First-principles data

* RbNaLi6Si2O8 (C2/m), electron transport: r2SCAN+SOC Seebeck coefficient α for a doping density of 1e+18/cm³ at 300 K -414 μV/K, Seebeck coefficient α for a doping density of 1e+19/cm³ at 300 K -222 μV/K, Seebeck coefficient α for a doping density of 1e+20/cm³ at 300 K -73 μV/K
* Ti5Ge4 (Pnma), at a temperature of 300 K: r²SCAN phonon frequency below which 50% of the heat is carried for a grain size of 100 nm 80 cm^-1, phonon frequency below which 90% of the heat is carried for a grain size of 100 nm 173 cm^-1